Computed values

According to SOGGA, Sr2CaPt6PdB2 (C2/m) has a density of states within about 0.4 eV of the Fermi energy of 0.247 states/eV per atom.
At the GGA-PBEsol level, Y6AsPSb4 (Cmmm) shows a density of states within about 0.4 eV of the Fermi energy of 0.141 states/eV per atom, a Voigt–Reuss–Hill shear modulus of 42.30 GPa, a Hill-averaged Young's modulus of 105.9 GPa, a ΔH_mix relative to Y3PSb2 (I4/mmm) and Y3AsSb2 (I4/mmm) of 0.832 meV per atom, an isotropic Poisson ratio (VRH) of 0.251 and an aggregate compressional wave velocity V_P of 4.670 km/s.
According to HSE, Ga substituting for Al in HfFePtAl (F-43m) (1 in 8) (remark: doubtful: the cell isn't fully relaxed) has a density of states within about 0.4 eV of the Fermi energy of 0.295 states/eV per atom, a spin polarisation in the vicinity of the Fermi level of 33.25 %, a total spin magnetic moment of the cell of 16 μ_B and a largest atomic spin magnetic moment of 2.766 μ_B.
According to LAK, Pd8In (#139) has a density of states within about 0.4 eV of the Fermi energy of 1.018 states/eV per atom.